r²SCAN+rVV10 run on (La, Nb)-codoped t-Hf0.5Zr0.5O2 (P42/nmc) with dopants on 12.5% and 12.5% of cation sites, respectively, stress-free, one quasi-random Hf12Zr12La4Nb4O64 cell finished: effective CN of Nb = 4.4, average bond distance of Nb to its bonded neighbors = 1.922 Å, effective CN of O = 3.0, average bond distance of O to its bonded neighbors = 2.127 Å
r²SCAN+rVV10 run on Hf0.5Zr0.5O2 in the monoclinic P21/c phase, Nb substituting on 6.25% of cation sites and N on 3.12% of anion sites, stress-free, one quasi-random Hf15Zr15Nb2O62N2 cell finished: effective CN of Nb = 6.3, average bond distance of Nb to its bonded neighbors = 2.057 Å, effective CN of Hf = 6.7, average bond distance of Hf to its bonded neighbors = 2.128 Å, effective CN of Zr = 6.7, average bond distance of Zr to its bonded neighbors = 2.140 Å
r²SCAN+rVV10 run on Nb:Hf0.5Zr0.5O2, tetragonal P42/nmc, 12.5% cation-site substitution with 3.12% cation-site vacancies as charge compensation, stress-free, one quasi-random Zr14Hf13Nb4O64 cell (remark: the tetragonal cell is distorted, and is tetragonal only on average) finished: effective CN of Nb = 5.3, average bond distance of Nb to its bonded neighbors = 1.968 Å, effective CN of Hf = 6.8, average bond distance of Hf to its bonded neighbors = 2.144 Å, effective CN of Zr = 6.4, average bond distance of Zr to its bonded neighbors = 2.136 Å
r²SCAN+rVV10 run on perovskite NaNbO3, stress-free, space group Cc (remark: not checked against measurements; functionals give different space groups) finished: effective coordination number (ECN) of niobium = 5.4, greatest distance of any Nb atom from its ideal site = 0.22 Å, greatest distance of any O atom from its ideal site = 0.40 Å